{"formula": "interstitial O near the interface of amorphous HfO2 on amorphous InGaZn4O7", "case": "1.2 Å into the amorphous HfO2 from interface 1, bonded to 2 O at charge +2, bonded to 2 Hf + 1 Zn at charge -2, Fermi level at the VBM of amorphous InGaZn4O7, against O2 molecules", "xc": "HISS", "remark": "one site in one model; its depth differs with its charge; not checked against measurements", "defect formation energy in charge state +2 [eV]": -2.50}
{"formula": "Si(100)(2×1) with 0.5 ML OH and 0.5 ML H paired on each dimer, with OH confined to one side of the row", "case": "Hf atom (bonded to 4 I, and to O of the surface) of intact adsorbed HfI4, adsorbed at an areal density of 0.85/nm²", "xc": "PBEsol ΔSCF on r2SCAN+rVV10 geometries", "remark": "its lab check passed, but had no case like this; its calibration, in a metal, may not carry over; less sure, as electrons probably drifted into a level that the hole pulls down; less sure for a transition metal in a compound", "Hf 4f7/2 binding energy (referenced to the vacuum level of the adsorbate-free surface, calibrated to one measured line) [eV]": 21.19}